DFT results

## Ga5CuTi4 [P4/m, No. 83]
r2SCAN+SOC results
theoretical bandgap energy: 0.00 eV